DFT results

With HSE06 on r2SCAN geometries, we obtain for an O atom (of a hydroxyl; neighbours In at 2.14 Å (which has 6 O), In at 2.20 Å (6 O); H at 0.983 Å; 0.98 Å from the defect) at interstitial H (charge -1; as a hydroxyl; nearest metals Zn at 2.5 Å, In at 2.5 Å, In at 2.5 Å, In at 2.7 Å and Zn at 2.9 Å) in amorphous In-Ga-Zn-O (In:Ga:Zn = 4:2:3) (remark: such values missed their lab check; a learned potential made the glass; it may ionize in a larger cell; metals trap two of the electrons, and in HSE06 such forms are almost never as stable as charge +1; the sign means little, as η is near 1) a NQCC C_Q for ¹⁷O of 6.36 MHz and an electric field gradient asymmetry parameter of 0.72.
Calculations on an O atom (of a hydroxyl; neighbours Ga at 1.91 Å (which has 4 O), Zn at 1.92 Å (4 O); H at 0.988 Å; 0.99 Å from the defect) at interstitial H (charge +1; as a hydroxyl; nearest metals Zn at 2.2 Å, Ga at 2.5 Å, Ga at 2.8 Å, Zn at 2.8 Å and In at 3.0 Å) in amorphous In-Ga-Zn-O (In:Ga:Zn = 3:1:2) with HSE06 on r2SCAN geometries (remark: such values missed their lab check; a learned potential made the glass) yield a NQCC C_Q for ¹⁷O of -5.41 MHz and an electric field gradient asymmetry parameter of 0.33.
Calculations on the reaction Si-C + H2O → Si-OH + H-C of one molecule with one Si-C bond in hydrogenated amorphous silicon carbonitride (SiCN:H) with 39% H (modelled as Si36N22C28H54) (mean over 3 typical bonds) with rev-vdW-DF2 on r2SCAN+rVV10 geometries (remark: barely checked against measurements; the glass is a bond-switching model; probably about 0.2 eV too low, to judge by coupled cluster on molecules) yield an E_TS (vs. free gas + empty glass) of 2.28 eV and an activation barrier ΔE‡ referenced to the molecule's most stable precursor state at the bond of 2.59 eV.
Calculations on an In atom (neighbours O at 2.15, 2.16, 2.18, 2.26, 2.28 and 2.31 Å; nearest metal In at 3.14 Å; 2.4 Å from the defect) at an O vacancy holding one H (charge 0; as H on metal; the missing O was bonded to 1 In and 2 Ga; nearest metals In at 1.9 Å, Zn at 2.0 Å, In at 2.4 Å, In at 2.5 Å and Ga at 3.4 Å) in amorphous In-Ga-Zn-O (In:Ga:Zn = 4:1:1) with DFT-r2SCAN (remark: not checked against measurements; a learned potential made the glass; the structure isn't a minimum in HSE06; this method's Ga and In couplings were 30 to 70% too small in two measured radicals; the isotropic part lacks core polarization; this form is never the stable one in HSE06) yield an isotropic hyperfine constant A_iso of ¹¹⁵In of -33.3 MHz, a principal value of A(¹¹⁵In) with the smallest magnitude of -32.0 MHz, a second-strongest principal hyperfine coupling to the indium-115 nucleus of -33.4 MHz and a principal ¹¹⁵In hyperfine coupling constant of greatest magnitude of -34.4 MHz.
Calculations on the reaction Cl* + H* → HCl(g) (recombinative desorption) at neighbouring atoms of two dimers in one row (Si-Cl and Si-H) on otherwise H-covered Si(001)-2×1, with one Ge atom in the nearest like top site that isn't bonded to the site (2.36 nm² cell) with transition-state theory on RPBE//r2SCAN+rVV10 (remark: r2SCAN+rVV10 missed its lab check on barriers; a lower path may exist; the saddle may be that of another motion) yield a decadic logarithm of the kinetic constant for passing over the barrier, k in s⁻¹, at 400 °C of -6.6, a decadic logarithm of the kinetic constant for passing over the barrier, k in s⁻¹, at 600 °C of -1.7, a decadic logarithm of the kinetic constant for passing over the barrier, k in s⁻¹, at 800 °C of 1.4 and a decadic logarithm of the kinetic constant for passing over the barrier, k in s⁻¹, at 1000 °C of 3.5.
With r2SCAN+rVV10 + harmonic transition-state theory on rescaled rev-vdW-DF2 geometries and vibrations, we obtain for outward O diffusion at Pd(111) (θ_O = 1.7 nm⁻², IS: lowest subsurface minimum at depth ≤ 2.15 Å, FS: lowest on-surface minimum) a base-10 logarithm of the rate constant in s⁻¹ at 200 °C of 9.8, a base-10 logarithm of the rate constant in s⁻¹ at 300 °C of 10.4 and a base-10 logarithm of the rate constant in s⁻¹ at 400 °C of 10.8.
Calculations on ZrCl4 adsorbed on a full inhibitor layer of (dimethylamino)trimethylsilane (bound by SiMe3(NMe2) + H* → SiC3H9* + C2H7N; 2.8 per nm²), less one molecule per cell, on amorphous SiO2 with 4.1 OH/nm² (A = 1.45 nm², P = 10 Pa) with transition-state theory on optB88-vdW//r2SCAN+rVV10 (remark: not checked against measurements; one patch of a glass that a learned potential made; the slab has a lower form; with estimated vibrations) yield a common logarithm of the fraction of sites occupied by the intact molecule at equilibrium at 250 °C, disregarding reactions of -3.5.
With r2SCAN on r2SCAN+rVV10 geometries, we obtain for the reaction Si-O + H2O → Si-OH + H-O of one molecule with one Si-O bond in B/P co-doped amorphous silica (3 B and 2 P per 14 Si, Si28B6P4O75 supercell) (arithmetic mean across 3 typical bonds) (remark: barely checked against measurements; the glass is a bond-switching model; probably about 0.2 eV too low, to judge by coupled cluster on molecules; at some sites a higher saddle may lie on the way) an E_TS (vs. free gas + empty glass) of 1.45 eV.
With CCSD(T)//PBE0-D3(BJ), we obtain for the gas-phase reaction TiEt4 + H2O → TiEt3(OH) + C2H6 (remark: not checked against measurements; the barrier from the reactants' complex may be much higher) a ΔH^‡ at 298 K for one step, referenced to isolated reactants of 4.8 kJ mol⁻¹.
With ωB97X-D3(BJ), we obtain for the protolytic elimination of HCl from SiCl4 + CH3OH to form SiCl3OCH3 in the gas phase a molar activation entropy from infinitely separated reactants along the singlet reaction path at 1 bar and 298 K of -152.5 J/(mol K) and a zero-point energy correction to the activation enthalpy from separated reactants (singlet pathway) of -1.7 kJ mol⁻¹.
Calculations on the etch step (*Si)2(*SiH)CF + HF(g) → (*Si)(*SiH)CHF + *SiF (HF breaking the C-Si back bond; C in place of the reacting Si atom) on (2×1) Si(100) with one hydrogen atom chemisorbed on each atom of the surface dimers (simulation cell of 1.18 nm²) with transition-state theory on r2SCAN+rVV10 (remark: this method missed its lab check on barriers) yield a log10 of the reaction rate per free site in s⁻¹ from the gas phase at 1 Torr and 25 °C of -18.0, a log10 of the reaction rate per free site in s⁻¹ from the gas phase at 1 Torr and 250 °C of -9.0, a log10 of the reaction rate per free site in s⁻¹ from the gas phase at 1 Torr and 600 °C of -4.1, a log₁₀[k(25 °C)/s⁻¹] for reaction from the adsorbed complex of -14.7, a log₁₀[k(250 °C)/s⁻¹] for reaction from the adsorbed complex of -3.1 and a log₁₀[k(600 °C)/s⁻¹] for reaction from the adsorbed complex of 3.1.
With r2SCAN+rVV10, we obtain for Zn and Si co-doped wurtzite GaN (8.33% and 8.33% of cation sites, respectively) (film orientation (0001), -2% biaxial strain, Ga40Zn4Si4N48 simulation cell, one quasi-random structure) (remark: not checked against measurements) a k_t^2 of 0.7 %.
Calculations on the reaction HexSH → C6H13S* + H* (by S-H scission, opening one of the surface's Si-N bonds; HexSH = hexanethiol) on amorphous Si3N4 with 4.3×10¹⁴ cm⁻² NH2 and 4.3×10¹⁴ cm⁻² NH (A = 1.16 nm², P = 10 Pa) with transition-state theory on HSE06-D3(BJ)//r2SCAN+rVV10 (remark: r2SCAN+rVV10 missed its lab check on sticking probabilities; its edge-sharing tetrahedra may be unusually reactive; one patch of a glass that a learned potential made; the slab has a lower form; with estimated vibrations) yield a log10 of the forward rate constant from the adsorbed state (s⁻¹) at 250 °C of 3.8.
Calculations on a neutral Sn atom interacting with a neutral Tl atom in vacuum (lowest electronic state found, classical scattering, repulsive part of the potential, vs. center-of-mass energy) with scalar-relativistic r2SCAN (remark: not checked against measurements) yield a transport cross section at 100 eV of 5.87 Å², a transport cross section at 300 eV of 3.91 Å², a transport cross section at 1000 eV of 2.26 Å² and a transport cross section at 3000 eV of 1.27 Å².
With DFT-r2SCAN, we obtain for the Al-H pair (Al on Cu's site and interstitial H) in Cu (Fm-3m) (108-site supercell, 2.03 Å apart, sharing 4 host neighbours, H beside 5 Cu) a shortest H-Cu interatomic distance of 1.72 Å.
With ωB97X-D3(BJ), we obtain for gaseous FeF⁻ (quintet, anion of: iron monofluoride) a stockholder (Hirshfeld) charge on Fe of -0.56 e, a stockholder (Hirshfeld) charge on F of -0.44 e, a spin population (Hirshfeld) of the iron atom of 3.89 and a spin population (Hirshfeld) of the fluorine atom of 0.11.
With rev-vdW-DF2, we obtain for decomposition of adsorbed CNH to adsorbed NH and adsorbed atomic carbon on Al/Rh-terminated RhAl(110) a d_TS(C-N), breaking bond of 1.91 Å, an absolute value of the transition-state imaginary frequency, frozen slab of 455 cm⁻¹, a net Bader charge of the adsorbate at the transition state of -1.49 e and a zero-point energy correction to the forward activation energy of -0.02 eV.
Calculations on the reaction Si-O + HBr → Si-Br + H-O of one molecule with one Si-O bond in phosphosilicate glass with one P to eight Si (modelled as Si32P4O74) (at one 1.61 Å bond picked as typical, with the attacked Si bonded to 4 O, and the leaving O to 2 Si at an angle of 158° to the bond) with r2SCAN on r2SCAN+rVV10 geometries (remark: the same calculation in r2SCAN+rVV10 missed its lab check on reaction energies; the glass is a bond-switching model) yield a net reaction energy E_rxn (reference: molecule in vacuum and empty glass matrix, negative values favorable) of 1.02 eV.
With DFT-HSE06, we obtain for W on Hf's site in HfZrO4 (Pc) (an ordered alloy, in its lowest form at each charge) (remark: the supercell may bias an open shell's anisotropy; not checked against measurements) a strain derivative of the formation energy in charge state 0 under tensile biaxial strain in the (001) plane of 51 meV/% and a strain derivative of the defect formation energy under uniaxial tension along [100], charge state 0 of 22 meV/%.
With DFT-HSE06, we obtain for an O vacancy in amorphous InGaZnO4 (cooled at 270 K/ps) (mean over sites, Fermi level at the conduction band minimum, against ½O2) (remark: a learned potential made the glass; not checked against measurements) an E_f (q = +2) of 3.29 eV.
Calculations on an adlayer of EtCp on Si-terminated IrSi(011) (axes b < a < c) (in-plane cell area 1.57 nm²) with optB88-vdW//rev-vdW-DF2 (remark: not checked against measurements) yield an E_f per adsorbate at 5.1 nm⁻² (average, referenced to CH4(g) and H2(g)) of 6.29 eV.
With LAK, we obtain for Ni4HfAs2 (No. 136) (relaxed using the r2SCAN functional) a ballistic conductance per unit area across the (001) plane of 0.729 ×10¹⁵ S/m², a ballistic conductance per unit area across the (100) plane of 0.554 ×10¹⁵ S/m², a ballistic conductance per unit area across the (110) plane of 0.562 ×10¹⁵ S/m², a ballistic conductance per unit area across the (101) plane of 0.693 ×10¹⁵ S/m² and a ballistic conductance per unit area across the (111) plane of 0.664 ×10¹⁵ S/m².
Calculations on a neutral Zr atom interacting with a neutral La atom in vacuum (pair potential normalized to the Coulomb repulsion of the bare nuclei, lowest electronic state obtained) with scalar-relativistic r2SCAN (remark: not checked against measurements; r2SCAN's free Zr atom has a configuration that isn't the lowest in CCSD(T); r2SCAN's free La atom has a configuration that isn't the lowest in CCSD(T)) yield an interatomic screening function at 1.8 Å separation of 0.000339, an interatomic screening function at 2 Å separation of 1.51e-05, an interatomic screening function at 2.2 Å separation of -0.000123 and an interatomic screening function at 2.4 Å separation of -0.000182.
Calculations on the reaction Ga* + F* + Hhfac(g) → Ga(hfac)* + HF(g) at a top Ga atom (originally bonded to 6 F) on sixfold-coordinated site on GaF3(01-12) (surface area of 2.01 nm² per cell) with ωB97M-V//r2SCAN+rVV10 (remark: not checked against measurements) yield a reaction energy ΔE for taking up the ligand of -1.04 eV.